DFT results

Task: estimate the r²SCAN result for MoW2N6 in C222.
Answer: electron effective mass 0.26 m_e

Task: estimate the PET-MAD-S 1.6 (machine-learned potential) result for monoclinic Al1 In3 P3 Sb1 in Pm.
Answer: V/N 26.3 Å³ per atom

Q: What does PBEsol give for orthorhombic Nb3 Pt1 Ta1 in Cmmm?
A: The bulk modulus B0 is 209 GPa.

Q: What does r²SCAN give for tetragonal Al1 Sc1 Zr2 in I4/mmm?
A: The resistivity ρ at 300 K is 42.1 micro-ohm cm.

Q: What does HSE06 give for monoclinic Al3 As3 Bi1 In1 in Pm?
A: The electron effective mass is 0.09 m_e.

Task: estimate the HISS result for tetragonal Ag2 Ge1 La1 Si1 in I4mm (biaxially strained by +2.4% in the (001) plane).
Answer: calculated bandgap energy 0.00 eV

Q: What does PBEsol give for trigonal C2 Ge1 Sn1 V2 in P3m1 (remark: doubtful: the cells may be in different spin or electronic states, so their differences needn't come from the stated change)?
A: The magnetization M is 0.22 μB/atom.

Q: What does PBEsol give for rhombohedral Mn1 Nb2 Ti3 in R-3m?
A: The density of states within about 0.2 eV of the Fermi energy is 0.840 states/eV per atom, the VRH shear modulus G is 61.83 GPa, the VRH-averaged elastic modulus E is 164.5 GPa, the elastic stiffness constant C11 is 243.0 GPa, the elastic stiffness constant C12 is 87.26 GPa and the elastic stiffness constant C13 is 136.6 GPa.